First-principles data

1. strontium titanium molybdenum oxide Sr3TiMoO7 [I4mm, #107], uniaxial strain ε = +0.8% along [100]: DFT-PBEsol density of states within about 0.4 eV of the Fermi energy 0.223 states/eV per atom, E(ε) − E(0) 0.657 meV atom⁻¹, stress along the uniaxial loading direction (positive for tension) 2.192 GPa
2. titanium tantalum niobium carbide Ti3Ta2Nb3C4 [P3m1, #156], under biaxial strain of +3.6% in the (0001) plane: TPSS density of states within about 0.4 eV of the Fermi energy 0.754 states/eV per atom
3. hafnium zirconium nitride Hf3Zr4N7 [C2/m, #12], under biaxial strain of +2% in the (100) plane: DFT (r2SCAN) density of states within about 0.4 eV of the Fermi energy 0.322 states/eV per atom
4. ZrPtS2Se2 [P-3m1, #164], shear strain of +6.75% between the [1-100] and [11-20] directions: r2SCAN+D3(BJ) density of states within about 0.4 eV of the Fermi energy 0.113 states/eV per atom
5. InB5As6 [Amm2, #38]: RPBE density of states within about 0.4 eV of the Fermi energy 0.086 states/eV per atom
6. Nb4SeTe7 [Pm, #6]: optB88-vdW (remark: doubtful) density of states within about 0.4 eV of the Fermi energy 0.746 states/eV per atom
7. titanium vanadium niobium silicide TiV2NbSi8 [Pmm2, #25], under biaxial strain of +1% in the (001) plane: DFT (r2SCAN) density of states within about 0.4 eV of the Fermi energy 0.477 states/eV per atom, E(ε) − E(0) 2.910 meV atom⁻¹, mean biaxial stress (tension positive) 3.273 GPa
8. tantalum tungsten nitride TaW7N8 [Fmm2, #42], fixed TaNb7N8 cell: LAK density of states within about 0.4 eV of the Fermi energy 0.485 states/eV per atom